Computed values

[r2SCAN] LuCoGa5 (No. 123): interband ε2 (0.5 eV) = 36, interband ε2 (0.75 eV) = 34, interband ε2 (1 eV) = 28, interband ε2 (1.25 eV) = 24, interband ε2 (1.5 eV) = 23, interband ε2 (2 eV) = 22